Q: What does HSE06 give for antisite Si on the C sublattice next to antisite Si on the C sublattice (SiC–SiC) in 4H-silicon carbide (lowest formation energy configuration for each q) (remark: not checked against measurements)?
A: The Ω_rel at q = 0 is 30.6 Å³, the rate of change of formation energy with (001) in-plane biaxial tensile strain at charge 0 is -824 meV/%, the strain derivative of the defect formation energy for uniaxial stress along [100] (tensile strain positive), charge state 0, minimum over defect orientations is -331 meV/% and the rate of change of the formation energy with uniaxial-stress tensile strain along [100], q = 0, highest value over orientations is -324 meV/%.